a-Si₃N₄ surface at coverages of 4.3 nm⁻² for NH₂ and 4.3 nm⁻² for NH, surface N atom (bonded to 2 H and Si, and to Sn of the adsorbate; donating 2 H bonds to N; 0.9 Å below the adsorbate-free surface's top heavy atom) beside intact adsorbed Sn(NMe2)4, surface coverage 0.86 nm⁻² / r2SCAN on r2SCAN+rVV10 geometries (remark: one small patch, and a learned potential made the glass; the surface is metastable, as it has a lower form; partly dissociated, with a bond stretched by over 18%; a bond of the surface opens) / N Bader charge (ground state) -1.70 e / Bader charge on core-ionised N, counting the hole's positive charge -1.48 e